DFT results

LiRbGeF₆ in P312, #149 was studied in PBEsol, where its lowest ω_opt(Γ) (< 0 if imaginary) equals 66.60 1/cm, its one-third of the trace of the high-frequency dielectric tensor equals 1.938, its mean long-wavelength refractive index equals 1.392 and its optical birefringence (extraordinary minus ordinary) equals -0.005. Within HSE06+D3, C₈H₈N₁₈O₈ in P1̄, #2 is found to have a largest O–ligand distance in the first coordination shell of 1.226 angstrom. Within r²SCANh, MgCdZn2S4 in I-42m (+2.25% biaxial strain in the (001) plane) is found to have a computed minimum direct band gap of 3.069 eV. Within r2SCAN, ordered MnGa₀.₂₅Al₀.₇₅ in Pmmm, #47 (ferromagnetic (100) sheets with alternating magnetization) is found to have a cell parameter a of 3.932 angstrom, a lattice constant b of 3.940 angstrom, a cell parameter along the c axis of 7.191 angstrom, a theoretical density of 5.522 g/cm^3 and an average nearest-neighbor distance of 2.660 angstrom.